Calculated properties

With DFT-r2SCAN, we obtain for an O atom (bonded to 1 In, 1 Ga and 2 Zn; 3.63 Å from the defect) at an O vacancy (charge 0; the missing O was bonded to 1 In and 3 Zn; nearest metals In at 1.4 Å, Zn at 1.7 Å, Zn at 2.1 Å, Zn at 2.4 Å and Ga at 3.7 Å) in a-InGaZnO4 obtained at a quenching rate of 270 K ps⁻¹ (remark: not checked against measurements; a learned potential made the glass; with the core hole its sign may differ) an O 1s binding energy shift in the initial-state approximation, relative to the O mean in the pristine film of 0.92 eV and an initial-state contribution to the O 1s binding energy shift, referenced to the same atom with no defect present of 0.06 eV.